formula; symmetry; system; method; remark; valence band maximum below the vacuum level [eV]; experiment
Sr2BN2I; #11; (001) face, top layer SrNI, then B, from the bulk band edges; HSE06; -; 4.88; -
yellow TlI; -; (001) face, top layer half a plane of TlI, then TlI, from the bulk band edges; HSE06; -; 5.79; TlI (Cmcm): ionisation energy = 5.6 eV (photoelectric emission)
Cd4BeSe5; #82; (110) face, top layer half a plane of Se, then Cd, from the bulk band edges; HSE06; -; 5.87; -
Sc2(SeO3)(SeO4)(TeO3); #14; (10-1) face, top layer half a plane of O, then O, O, half a plane of O, 2 O, SeTe, O, Sc2O2, Se2O2, Sc2O2, O, SeTe, 2 O and 2 O, from the bulk band edges; HSE06; -; 8.46; -
Sr2ZrTiO6; #87; (110) face, top layer O, then ZrTiO2, from the bulk band edges; HSE06; -; 6.83; -
InV2O6; #5; (010) face, top layer InO2, then V, from the bulk band edges; HSE06; -; 6.39; -
Ti(CO3)2; #14; (001) face, top layer half a plane of O, then C, 2 O, Ti, 2 O, C and 2 O, from the bulk band edges; HSE06; -; 9.49; -
Si2BP; #122; (001) face, top layer half a plane of BP, then 2 Si, from the bulk band edges; HSE06; -; 5.49; -
NiV2Te2O10; #2; (010) face, top layer Te, then O, from the bulk band edges; r2SCAN+U; -; 7.12; -
C4H6HgN8; #88; (001) face, top layer half a plane of Hg, then N, 2 N (out of N2H), CN, H (out of N2H), H, H, C, half a plane of Hg and N, from the bulk band edges; HSE06; -; 8.17; -
Sr2InNbO6; P21/c; (010) surface, ending in O over O and Sr, from the bulk band edges; r²SCAN; -; 6.84; -
HP2-SiS2; #14; (10-1) face, top layer Si, then 4 S, from the bulk band edges; r²SCAN; -; 7.20; -
BaSrLaBiO6; #2; (001) face, top layer O, then BaSr, O and O, from the bulk band edges; HSE06; -; 5.07; -
HgCd4S5; R3m; (11-20) surface, ending in HgCd4S5 over HgCd4S5, from the bulk band edges; HSE06; -; 6.41; -
AgCu3In4Te8; P1; (102) surface, ending in 2 Te over AgCuIn2, from the bulk band edges; HSE06; -; 5.22; -
PbZrO4; #88; (001) face, top layer 2 O, then PbZr, from the bulk band edges; HSE06; -; 8.04; -
double perovskite NaBa2ReO6; -; (100) face, top layer NaReO4, then O, from the bulk band edges; HSE06; -; 7.70; -
delafossite YCuO2; #166; (01-15) face, top layer half a plane of Cu, then YO2, from the bulk band edges; r²SCAN; -; 4.48; -
NaS2; #122; (001) face, top layer Na, then 2 S and 2 S, from the bulk band edges; r²SCAN; -; 4.58; -
NaLa2IrO6; #14; (010) face, top layer O, then O and La, from the bulk band edges; r²SCAN; -; 4.76; -
AgGaTeSe; #9; (110) face, top layer Se, then Ga, from the bulk band edges; HSE06; -; 5.83; -
NiGa2O4; #91; (100) face, top layer half a plane of O, then half a plane of Ga2O2 and NiGa3O4, from the bulk band edges; r2SCAN+U; -; 7.17; -
Mg2SiSe4; #62; (100) face, top layer Mg, then 2 Se, from the bulk band edges; HSE06; -; 7.00; -
In4GeSb2Te; #121; (001) face, top layer half a plane of In, then 2 Sb, from the bulk band edges; HSE06; -; 4.63; -
C24H18CuN2O8; #2; (100) face, top layer H (out of C2H2), then O, C, 2 H (out of CH2), half a plane of C, C (out of CH2), O, C2H (out of C2H2) and C2O, from the bulk band edges; HSE06; -; 6.17; -
La7Mo7O30; R-3; (10-10) surface, ending in 2 O (out of 5 O) over 2 O (out of 3 O), La (out of LaO), LaO, Mo, Mo (out of MoO), O, O (out of MoO), O (out of LaO), O, O (out of 3 O), 2 O, 3 O (out of 5 O) and LaMo, from the bulk band edges; HSE06; -; 4.92; -
holmium orthoferrite (HoFeO3); -; (001) face, top layer 2 O, then O, from the bulk band edges; HSE06; 4f levels left out; 6.58; -
AgMnSnS4; #74; (011) face, top layer Sn, then Ag, from the bulk band edges; HSE06; -; 5.17; -
C14H9CuNO5; P21; (100) surface, ending in H (out of C3H3) over H (out of CH), 2 C (out of C3H2), H, CH2 (out of C3H2), N, C, C (out of CH), C3H2 (out of C3H3) and C, from the bulk band edges; HSE06; -; 5.43; -
GdCu2O4; C2/c; (110) surface, ending in half a plane of Cu over GdO, from the bulk band edges; HSE06; -; 6.12; -
CuAuSe4; P21/m; (001) surface, ending in Se over Cu, from the bulk band edges; r²SCAN; -; 4.98; -
Sr2Cu3O5; #65; (100) face, top layer Sr2Cu3O5, then Sr2Cu3O5, from the bulk band edges; r²SCAN; -; 4.41; -